Computed values

Calculations on antiperovskite Y3TlC [Pm-3m] with optB88-vdW yield a volume of 23 A^3/atom.
With MACE-MPA-0 (machine-learned potential), we obtain for SrHfCd4Sb4 [P2/m, No. 10] (remark: doubtful: it relaxed to a cell whose proportions differ from the given one's by over 8%) a volume of 28 A^3/atom.
With MACE-MPA-0 (machine-learned potential), we obtain for Ca6AsNSb2 [Fm-3m, No. 225] a volume of 27 A^3/atom.
Calculations on BiSbSeTe2 [R3m, No. 160] with RPBE+D3 yield a volume of 32 A^3/atom.